adsorbed CH₃N(C)CH₂ on Ni(111) by RPBE//rev-vdW-DF2 (remark: the same calculation in rev-vdW-DF2 missed its lab check) -> E_form (ref. CH₄(g), NH₃(g), H₂(g)) 4.93 eV
Al(CH3)I adsorbed on Al-terminated Al3Ta(110) by rev-vdW-DF2 (remark: this method missed its lab check) -> formation energy relative to Al(s), CH₄(g), HI(g) and H₂(g) -1.46 eV
missing N atom near the interface of a Si₃N₄ film on Si(001), 2.4 Å into a-Si₃N₄ from interface 1, 3 Si neighbors, EF = E_VBM(Si), N₂ molecule reference by HSE06 hybrid DFT (remark: one site in one model; includes a wider rearrangement of the stack; not converged with the cell's size; not checked against measurements) -> formation energy for a defect charge of +1 2.81 eV
substitutional N on the O site in amorphous In-Zn-O (In:Zn = 1:3), O site, host d(O–Zn) = 1.97, 1.99, 2.06 Å and d(O–In) = 2.22 Å, EF = E_CBM, μ = ½E(N₂) and ½E(O₂) by HISS (remark: a learned potential made the glass; not checked against measurements, and a related check on crystals missed; a single hole may be bound too weakly; one site in one model) -> energy of formation for charge state 0 4.97 eV
adsorbed IrH(PF₃)₃ on Ir(111) by RPBE//rev-vdW-DF2 (remark: the same calculation in rev-vdW-DF2 missed its lab check) -> formation energy relative to Ir(s), HF(g), PH₃(g) and H₂(g) -5.21 eV
TaHCp adsorbed on N-terminated ε-TaN(10-11) by optB88-vdW//rev-vdW-DF2 (remark: the same calculation in rev-vdW-DF2 missed its lab check) -> energy of formation from Ta(s), CH₄(g) and H₂(g) 2.98 eV
N_O in a-InGaZnO₄ (cooling rate 3 K/ps), host O site with Ga/Zn/Zn/In neighbours originally at 1.88/2.02/2.10/2.29 Å, EF at CB minimum, w.r.t. ½N₂ and ½O₂ by DD-PBE0 (remark: a learned potential made the glass; not checked against measurements, and a related check on crystals missed; one site in one model) -> energy of formation for charge state -1 3.33 eV
CH₂* on tetragonal MoSi₂(110) (Mo/Si termination) by optB88-vdW//rev-vdW-DF2 (remark: the same calculation in rev-vdW-DF2 missed its lab check) -> energy of formation from CH₄(g) and H₂(g) 0.62 eV
O interstitial in amorphous Ga-Zn-O (Ga:Zn = 5:1), peroxide configuration when the defect charge is 0, one O coordinated to Ga at 2.06 and 2.07 Å, the other to Ga at 1.93 and 2.06 Å, Fermi energy at the conduction band edge, relative to ½O₂ by HSE06 hybrid DFT (remark: a learned potential made the glass; not checked against measurements, and a related check on crystals missed; a single hole may be bound too weakly; one site in one model) -> energy of formation for charge state -1 -0.32 eV
BOC(CH3)(CHC(CH3)(O)) adsorbed on Mo(110) by RPBE//rev-vdW-DF2 (remark: the same calculation in rev-vdW-DF2 missed its lab check; some starts fell apart, so it may be short-lived) -> formation energy (gas-phase reference states: BH₃, H₂O, CH₄, H₂) 4.25 eV
Ni(cyclo[CCHCHCHCH]) adsorbed on Al/Ni-terminated NiAl(110) precovered with 1.8 Ni(Cp) per nm², slab cell with a surface area of 1.64 nm² by r2SCAN+rVV10//rev-vdW-DF2 (remark: the same calculation in rev-vdW-DF2 missed its lab check on clean surfaces) -> energy of formation from Ni(s), CH₄(g) and H₂(g) 7.02 eV
atomic oxygen adsorbed on rhodium (111) with CO preadsorbed at 6.0 per nm², slab cell with a surface area of 1.01 nm² by r2SCAN+rVV10//rev-vdW-DF2 (remark: the same calculation in rev-vdW-DF2 missed its lab check on clean surfaces; the slab's lower magnetic state isn't used) -> energy of formation from H₂O(g) and H₂(g) 0.52 eV, change in adsorption energy relative to the clean surface (positive = weaker binding) 0.36 eV